Computed values

compound, system, method, remark, result
β-Si3N4(0001) surface with 6.0 NH2 and 6.0 NH groups per nm², "surface N atom (bonded to 2 Si, and to Si of the adsorbate; 1.4 Å below the adsorbate-free surface's top heavy atom) beside the adsorbed product of the step N-H* + N-SiH3* → (N)2SiH2* + H2 (earlier: SiH3(NiPr2) binds at N-H and loses NiPr2 as HNiPr2), surface coverage 0.67 nm⁻²", PBEsol ΔSCF on r2SCAN+rVV10 geometries, "its lab check passed, but had no case like this; the product may have lower forms", N 1s core-electron binding energy (CEBE) from the adsorbate-free substrate's vacuum level on a scale anchored to one measured line 400.94 eV; XPS chemical shift of N 1s from the substrate component 0.38 eV
low-cristobalite SiO2 (101) facet terminated by single silanols at 4.9/nm², "N atom (in C16H36MgN4; bonded to H and 2 C; donating an H bond to O; one of 2 alike) of reacted bis(N,N'-diisopropylacetamidinato)magnesium (turned into C16H36MgN4 (with H2 from the slab, on O)), surface coverage 0.61 nm⁻²", HSE06 ΔSCF on r2SCAN+rVV10 geometries, "its lab check passed, but had no case like this; other products may be lower", N 1s core-electron binding energy (CEBE) from the adsorbate-free substrate's vacuum level on a scale anchored to one measured line 404.98 eV